DFT results

At the DFT-r2SCAN level, In₄MnSr in Cmcm, orthorhombic shows a plasma frequency of 4.35 eV, a rms Fermi velocity of 6.85 ×10⁵ m/s, a resistivity times mean free path of 19.8 ×10⁻¹⁶ Ω m², a lowest plasma frequency of 3.84 eV, a highest plasma frequency of 5.01 eV and a resistivity times mean free path along best axis of 15.1 ×10⁻¹⁶ Ω m².
At the DFT-r2SCAN level, Ga₃V₂ in P4/m, tetragonal shows a resistivity times mean free path along worst axis of 26.7 ×10⁻¹⁶ Ω m².
At the r2SCAN+rVV10 level, C12H16AuS8 in P1 shows an electrons per atom (filled shells, Au 5d) of 9.1, a band centre from the Fermi level (filled shells, Au 5d) of -5.70 eV, an electrons per atom (filled shells, C 2p) of 3.2, an electrons per atom (filled shells, H 1s) of 0.6, a band centre from the Fermi level (filled shells, H 1s) of -6.02 eV and an electrons per atom (filled shells, S 3p) of 4.1.
At the DFT-r2SCAN level, InSeTe in P2₁/c, monoclinic shows a r2SCAN gap without the coupling of 1.05 eV.